## OSG (SiCOH) with a Si-CH₂-Si to Si-O-Si ratio of 1:3 (Si₃₂C₁₆O₄₈H₃₂ cell), reaction Si-O + HBr → Si-Br + H-O of one molecule with one Si-O bond, transition structure for scission of a representative 1.62 Å bond in a 136° Si–O–Si bridge, target Si bound to 4 O, departing O to 2 Si
r2SCAN+rVV10 results
remark: the glass is a bond-switching model; the attacked bond doesn't fully break
ν_imag (rest of the glass frozen): 50 cm^-1
distance of the departing oxygen atom from the attacked silicon atom: 1.81 angstrom
distance between the attacked Si and the Br of the molecule: 2.71 angstrom
d(Br_molecule–H_transferred): 2.44 angstrom
O(leaving)–H(transferred) distance: 0.98 angstrom

## amorphous SiO₂ surface bearing 4.1 OH groups per nm², reaction CF3C2H4SH → C3H4F3S* + H* (by S-H scission, opening one of the surface's Si-O bonds), cell footprint 1.45 nm², gas pressure set to 10 Pa
transition-state theory on HSE06-D3(BJ)//r2SCAN+rVV10 results
remark: r2SCAN+rVV10 missed its lab check on sticking probabilities; a lower path may exist; one patch of a glass that a learned potential made; the product can fall back, so it assumes a further step that takes 1 s; the slab has a lower form; with estimated vibrations
common logarithm of the net per-site reaction rate in s⁻¹ at 150 °C, competition from other reactions ignored: -10.5
common logarithm of the net per-site reaction rate in s⁻¹ at 250 °C, competition from other reactions ignored: -9.8
common logarithm of the net per-site reaction rate in s⁻¹ at 350 °C, competition from other reactions ignored: -10.5
common logarithm of the net per-site reaction rate in s⁻¹ at 450 °C, competition from other reactions ignored: -11.0

## In₄Sr in C2/m, structure optimized with r2SCAN, axes chosen so that a > c > b
r2SCAN + SOC + Boltzmann transport with a constant mean free path results
remark: not checked against measurements
transverse Lorentz-force magnetoresistance Δρ/ρ (mean over three axes, B × MFP = 100 T nm): 4.0 %
transverse Lorentz-force magnetoresistance Δρ/ρ (mean over three axes, B × MFP = 1000 T nm): 92 %
longitudinal orbital MR (three-axis average, field × mean free path = 100 T nm): 1.9 %
longitudinal orbital MR (three-axis average, field × mean free path = 1000 T nm): 35 %

## SiH₃(ads) → SiH₂(ads) + H(ads) on the W(110) surface
harmonic transition-state theory on optB88-vdW//rev-vdW-DF2 results
remark: the same calculation in rev-vdW-DF2 missed its lab check on barriers
lg(k_rev/s⁻¹) at 300 °C, site-normalised, unit coverages: 9.2

## titanium–xenon neutral-atom pair in isolation, most stable electronic state found, E = 0 for the dissociated atoms
scalar-relativistic r2SCAN results
remark: not checked against measurements; r2SCAN's free Ti atom has a configuration that isn't the lowest in CCSD(T)
interatomic potential energy U(r) at r = 2.8 Å: 0.121 eV
interatomic potential energy U(r) at r = 3 Å: 0.012 eV

## aqueous cleavage of the Si-C bond of Si(OH)3-CH2NH2 (a cluster model of a low-k film, as made or after a plasma) by F⁻, 3 additional explicit water molecules, 1 M etchant, associative mechanism
DLPNO-CCSD(T)/CBS//B3LYP-D4 plus ωB97M-V/SMD solvation results
remark: this method missed its lab check
Gibbs free energy of activation ΔG‡ at 25 °C for the greatest climb from the reactants or any previously reached minimum: 113.4 kJ/mol
log10(k_Eyring/s⁻¹) per bond at 25 °C with 1 mol/L etchant: -7.1

## CF₄ adsorbed on the clean Mo(110) surface, non-dissociative adsorption, θ = 0.89 nm⁻²
r2SCAN+rVV10 results
remark: this method missed its lab check
E_ads (negative for stable adsorption): -0.21 eV

## reactant complex for MoCl₅ + B(OH)(OSiH₃)₂ → Mo(OB(OSiH₃)₂)Cl₄ + HCl in the gas phase, doublet; second reactant: a molecular model of boron's hydroxyl; surface modeled: silica
ωB97X-D3(BJ) results
S_rel (298 K, 1 bar, separated reactants as zero): -178.1 J/(mol K)
Hirshfeld charge of the first reactant fragment: -0.10 e
fragment spin population of reactant 1: 0.98

## zincblende AlP in F-43m, Tiᵢ
r2SCAN with HSE06 band edges results
remark: a lower state may be missing; a charge may not be stable; a further charge may be stable
highest stable charge q: 4 e

## wz-AlN:Mg,Zr with 16.7% Mg and 16.7% Zr as percentages of all cation sites, (0001) growth plane, +1% biaxial strain, disorder represented by a single quasi-random Al₃₂Mg₈Zr₈N₄₈ supercell
r2SCAN+rVV10 results
remark: not checked against measurements
open-circuit longitudinal sound velocity along the c axis: 8.55 km s⁻¹

## Al(C2H5)3 adsorbed on Al/Ni-terminated NiAl(110)
rev-vdW-DF2 results
remark: this method missed its lab check
adsorption energy (negative values indicate binding): -1.20 eV
formation energy referenced to solid Al and gas-phase CH₄ and H₂: 3.21 eV

## cleavage of the Si–Si bond in the Si cluster model Si(SiH₃)₂(OH)-SiH₃ by aqueous NH₂O⁻, 3 additional explicit water molecules, 1 M etchant, associative mechanism
PBE0-D3(BJ)/SMD//B3LYP-D4 results
remark: this method missed its lab check
Gibbs free energy of activation ΔG‡ at 25 °C for the greatest climb from the reactants or any previously reached minimum: 52.8 kJ/mol
log10(k_Eyring/s⁻¹) per bond at 25 °C with 1 mol/L etchant: 3.6